{"compound": "WVO4", "space_group": "No. 65", "system": "+2% biaxial strain in the (001) plane, other dimensions held", "method": "DFT-PBE", "N(E) within ~0.2 eV of EF [states/eV per atom]": 0.627, "E(ε) − E(0) [meV/atom]": 15.29, "avg. in-plane stress (+ = tension) [GPa]": 10.93}